Calculated properties

Task: estimate the HSE result for a Si_Al-Sc_Al pair in wurtzite aluminum nitride in P63mc (charge 0, spin 1/2, about C1 symmetry, nucleus: Al with 4 N at 1.87 to 1.90 Å, 5.32 Å from the atom with the most spin) (remark: the isotropic part lacks core polarization).
Answer: smallest-magnitude principal value of the ²⁷Al hyperfine tensor 32.4 MHz, ²⁷Al principal hyperfine constant Aii (middle in magnitude) 32.5 MHz and aluminum-27 A-tensor principal value with the largest magnitude 36.1 MHz

Q: What does HSE give for a Fe_Ga-Al_Ga pair in beta-gallium oxide in C2/m (charge 0, spin 5/2, on the Ga site with 6 O at a mean 2.00 Å and the Ga site with 6 O at a mean 2.00 Å, about C1 symmetry, nucleus: Al with 6 O at 1.89 to 2.00 Å, part of the defect, 3.03 Å from the atom with the most spin) (remark: the isotropic part lacks core polarization)?
A: The smallest-magnitude principal value of the ²⁷Al hyperfine tensor is 0.25 MHz, the ²⁷Al principal hyperfine constant Aii (middle in magnitude) is 0.48 MHz and the aluminum-27 A-tensor principal value with the largest magnitude is 2.56 MHz.

Task: estimate the HSE result for a W_Hf-Al_Zr pair in HZO (HfZrO4) in Pc (polar orthorhombic phase, Hf and Zr in alternate (001) planes, charge -1, spin 1, about C1 symmetry, nucleus: Al with 6 O at 1.89 to 2.08 Å, part of the defect, 3.19 Å from the atom with the most spin) (remark: the isotropic part lacks core polarization).
Answer: smallest-magnitude principal value of the ²⁷Al hyperfine tensor 10.3 MHz, ²⁷Al principal hyperfine constant Aii (middle in magnitude) 10.5 MHz and aluminum-27 A-tensor principal value with the largest magnitude 12.7 MHz

Task: estimate the HSE result for a La_Al-F_O pair in α-alumina in R-3c (charge 0, spin 1/2, about C1 symmetry, nucleus: Al with 5 O at 1.78 to 2.07 Å, 2.79 Å from the atom with the most spin) (remark: this charge is never the stable one; the isotropic part lacks core polarization).
Answer: smallest-magnitude principal value of the ²⁷Al hyperfine tensor 56.5 MHz, ²⁷Al principal hyperfine constant Aii (middle in magnitude) 56.8 MHz and aluminum-27 A-tensor principal value with the largest magnitude 71.6 MHz